DFT results

Compound & Space group & Theory & Result \\
\hline
Ac2 Ce1 Cs3 Te6 & C2/m, #12 & HSE & calculated least direct gap 2.69 eV \\
Ru5 Sc4 W1 & P4/mmm, #123 & r²SCAN & reflectance (450 nm) 48 %; reflectance (550 nm) 49 %; reflectance (633 nm) 56 %; reflectance (650 nm) 55 % \\
C15H11Br2CuN2O & P-1 & r²SCAN+rVV10 & field gradient Vzz (Cu) -4.83 ×10²¹ V/m²; field gradient's asymmetry (Cu) 0.47; quadrupole coupling size (Cu) 25.7 MHz; highest NQR line (Cu) 13.3 MHz; field gradient Vzz (O) -12.9 ×10²¹ V/m²; field gradient's asymmetry (O) 0.28 \\
Au1 Co1 F6 & P-1, #2 & r²SCAN+U+rVV10 & bulk over shear modulus 2.20; longitudinal sound speed 3.05 km/s; transverse sound speed 1.62 km/s; mean sound speed 1.81 km/s; Debye temperature 229 K; minimum lattice thermal conductivity 0.63 W/(m K) \\
Bi3 Co1 Zr5 & P63/mcm, #193 & r²SCAN & calculated band gap with spin-orbit coupling 0.00 eV \\
Bi1 Pd6 Sb1 & P4/mmm, #123 & r²SCAN & nearest neighbours (Pd–Pd) 2.81 Å; nearest neighbours (Pd–Sb) 2.84 Å; nearest neighbours (Pd–Bi) 2.88 Å \\
Co1 Cr4 In1 Se8 & F-43m, #216 & r²SCAN & mean Bader charge (Co) 0.77 e; mean Bader charge (In) 1.13 e; mean Bader charge (Cr) 1.26 e; mean Bader charge (Se) -0.87 e \\
Cs1 F6 Np1 Rb1 & P-31c, #163 & r²SCAN+U & field gradient Vzz (Cs) 6.08 ×10²¹ V/m²; field gradient's asymmetry (Cs) 0.00; quadrupole coupling size (Cs) 0.505 MHz; highest NQR line (Cs) 0.108 MHz; field gradient Vzz (Rb) 3.83 ×10²¹ V/m²; field gradient's asymmetry (Rb) 0.00 \\
RbNaAl2Cl8 & R-3 & r²SCAN + SOC & valence spin splitting 0.00 meV; valence spin splitting coefficient α 0.00 eV Å; conduction spin splitting 0.00 meV; conduction spin splitting coefficient α 0.00 eV Å \\
delafossite CuFeO2 & R-3m & r²SCAN+U & electron density of states mass 2.7 m_e; effective density of conduction states at 300 K 1.1e+20 per cm³; distance to the next conduction band of its spin 0.07 eV; hole mass 3.6 m_e; hole density of states mass 12 m_e; effective density of valence states at 300 K 1e+21 per cm³ \\
Sc1 Y5 Zn4 & Pmmm, #47 & r²SCAN & mean Bader basin volume (Y) 19.4 Å³; mean Bader basin volume (Sc) 29.7 Å³; mean Bader basin volume (Zn) 28.2 Å³ \\
Bi1 In7 Mg4 & C2/m, #12 & r²SCAN & elastic constant (C44) 16.0 GPa; elastic constant (C55) 10.2 GPa; elastic constant (C66) 4.4 GPa; elastic constant (C15) 7.3 GPa; elastic constant (C25) -0.4 GPa; elastic constant (C35) 4.0 GPa \\
C1 Co2 Mn1 Zn1 & P4/mmm, #123 & r²SCAN & unscreened plasma energy of free electrons 4.21 eV; least unscreened plasma energy over polarisations 3.30 eV; lowest plasmon 16.50 eV; sunlight absorbed by an opaque piece 47 %; daylight through a 10 nm film 27 %; width of hyperbolic range 0.00 eV \\
Au1 Ba2 Ga2 & C2/c, #15 & r²SCAN & unscreened plasma energy of free electrons 2.37 eV; least unscreened plasma energy over polarisations 1.96 eV; lowest plasmon 9.55 eV; plasmonic quality −ε1/ε2 at 633 nm 0.00; sunlight absorbed by an opaque piece 48 %; daylight through a 10 nm film 30 % \\
Cu3 Sb4 U3 & I-43d, #220 & r²SCAN & net magnetic moment 0.0 μB per atom \\
As1 Fe1 H1 Li1 O5 & P-1, #2 & r²SCAN+U & electrons per atom (filled shells, As 4p) 1.2; band centre from the valence band top (filled shells, As 4p) -4.71 eV; electrons per atom (filled shells, O 2p) 5.1; band centre from the valence band top (filled shells, O 2p) -2.58 eV \\
Ga1 Ge1 Rb1 Se3 & Cmcm, #63 & HSE & calculated band gap 1.0 eV \\
Ba3Ag2Si2 & C2/m & r²SCAN & bulk modulus 32 GPa \\
Ga2 Hf1 Ta3 & Fmm2, #42 & r²SCAN & elastic constant (C44) 89.9 GPa; elastic constant (C55) 147 GPa; elastic constant (C66) 148 GPa \\
RbScGa2Cl6 & R3 & r²SCAN+rVV10 & hole mass (in the ab plane) 1.2 m_e; hole mass (along c) 4.7 m_e \\
C14H28CoNa2O20 & P-1, #2 & r²SCAN+U+rVV10 & field gradient Vzz (Na) -0.66 ×10²¹ V/m²; field gradient's asymmetry (Na) 0.13; quadrupole coupling size (Na) 1.66 MHz; highest NQR line (Na) 0.830 MHz; field gradient Vzz (Co) 10.2 ×10²¹ V/m²; field gradient's asymmetry (Co) 0.81 \\
La3Zn4In2 & C2/m & r²SCAN & resistivity times mean free path along worst axis 33.1 ×10⁻¹⁶ Ω m²; spin polarisation of current 13 % \\
Al1 Ca2 Ir3 Si4 & P-4m2, #115 & r²SCAN & plasma frequency 4.49 eV; rms Fermi velocity 5.12 ×10⁵ m/s; resistivity times mean free path 13.2 ×10⁻¹⁶ Ω m²; lowest plasma frequency 2.83 eV; highest plasma frequency 5.13 eV; resistivity times mean free path along best axis 10.2 ×10⁻¹⁶ Ω m² \\
In1 Sc6 Si2 & Immm, #71 & r²SCAN & elastic constant (C11) 130 GPa; elastic constant (C12) 49.9 GPa; elastic constant (C13) 53.7 GPa; elastic constant (C22) 135 GPa; elastic constant (C23) 51.0 GPa; elastic constant (C33) 137 GPa \\